DFT results

Cu7Pt3 (P-1, No. 2), neutral vacant copper site (Va_Cu) (site 4 of 4), 30-atom cell, Pt-rich
functional: PBEsol
E_f: 1.34 eV

MoV2Si (P4_2/mmc, No. 131), neutral silicon antisite on the vanadium site (Si_V), 32-atom cell, from the pure elements
functional: HSE06
remark: doubtful: it includes the strain energy of another functional's geometry
E_f: 1.18 eV

YCaSeS (R3m, No. 160), neutral vacant selenium site (Va_Se), 28-atom cell, from the pure elements
functional: PET-OMat-S (machine-learned potential)
E_f: 4.42 eV

Fe4Sc3Ge2Si2 (Immm, No. 71), neutral vacant scandium site (Va_Sc) (6-fold site), 33-atom cell, from the pure elements
functional: PBEsol
remark: not the ground state
E_f: 3.82 eV

Ti2MoCu (Fm-3m), neutral Mo-on-Ti antisite, 32-atom cell, from the pure elements
functional: PBEsol
E_f: 0.80 eV

Mo3K2As3 (P-6m2, No. 187), neutral molybdenum self-interstitial (Mo_i), 32-atom cell, from the pure elements
functional: LDA
remark: doubtful: it includes the strain energy of another functional's geometry
E_f: 2.38 eV

Zn5Pd (P-62m, No. 189), neutral vacant zinc site (Va_Zn) (next to 3 Pd and 9 Zn), 36-atom cell, Pd-rich
functional: PBEsol
E_f: 0.74 eV

NiFeBaP2 (C2, No. 5), neutral vacant barium site (Va_Ba), 30-atom cell, from the pure elements
functional: PET-OMat-S (machine-learned potential)
E_f: 2.45 eV

Al4Ga3Ba (P4/mmm, No. 123), neutral vacant gallium site (Va_Ga) (8-fold site), 32-atom cell, from the pure elements
functional: PET-OMat-S (machine-learned potential)
E_f: 0.64 eV

GeSb2Se4 (R3m), neutral Sb interstitial, 28-atom cell, from the pure elements
functional: rev-vdW-DF2
E_f: 2.41 eV

Sn3Ge3STe5 (P1, No. 1), neutral vacant tin site (Va_Sn) (next to 6 Te), 24-atom cell, from the pure elements
functional: LDA
remark: doubtful: it includes the strain energy of another functional's geometry
E_f: 1.03 eV

BiPtBaO6 (P312, No. 149), neutral platinum self-interstitial (Pt_i), 27-atom cell, from the pure elements
functional: optB86b-vdW
remark: doubtful: it includes the strain energy of another functional's geometry
E_f: -1.07 eV

MnTiO4 (P2_1/c, No. 14), neutral vacant titanium site (Va_Ti), 36-atom cell, from the pure elements
functional: r2SCAN+rVV10
E_f: 15.05 eV

NiFe3Si4 (R3, No. 146), neutral vacant nickel site (Va_Ni), 32-atom cell, from the pure elements
functional: r2SCAN
E_f: 1.22 eV

Al3Ru5Ta2 (P-1, No. 2), neutral aluminum antisite on the tantalum site (Al_Ta), 30-atom cell, from the pure elements
functional: PBEsol
E_f: 0.05 eV

In3Pd12Sb (P4/mmm, No. 123), neutral hydrogen in an interstitial position (H_i), 32-atom cell, from the pure elements
functional: PBEsol
E_f: -0.51 eV

HgCd5Se4Te2 (Cm, No. 8), neutral vacant tellurium site (Va_Te) (next to 3 Cd and 1 Hg), 36-atom cell, from the pure elements
functional: SCAN+rVV10
remark: doubtful: it includes the strain energy of another functional's geometry
E_f: 1.75 eV

MgHfPd2 (P63/mmc), neutral Hf-on-Mg antisite, 32-atom cell, from the pure elements
functional: optB86b-vdW
remark: doubtful: it includes the strain energy of another functional's geometry
E_f: 0.36 eV

Fe3Ir (Fm-3m), neutral Fe vacancy (next to 8 Fe), 32-atom cell, Ir-rich
functional: PBEsol
E_f: 1.92 eV

Al3Ga3AsSb5 (Pm, No. 6), neutral vacant antimony site (Va_Sb) (site 5 of 5), 24-atom cell, from the pure elements
functional: HSE06
remark: doubtful: it includes the strain energy of another functional's geometry
E_f: 3.64 eV

HgCd2SeTe2 (P3m1, No. 156), neutral vacant tellurium site (Va_Te) (site 3 of 4), 36-atom cell, from the pure elements
functional: PBEsol
E_f: 1.40 eV

Ba2Ta2O7 (Cmcm), neutral Ba vacancy (6-fold site), 44-atom cell, from the pure elements
functional: r2SCAN
E_f: 11.13 eV

SnNbTi2 (Fm-3m, No. 225), neutral vacant titanium site (Va_Ti), 32-atom cell, from the pure elements
functional: PET-MAD-S 1.6 (machine-learned potential)
E_f: 1.81 eV

Ru6ScP4 (P-6m2, No. 187), neutral hydrogen in an interstitial position (H_i), 33-atom cell, from the pure elements
functional: LDA
remark: doubtful: it includes the strain energy of another functional's geometry
E_f: -0.13 eV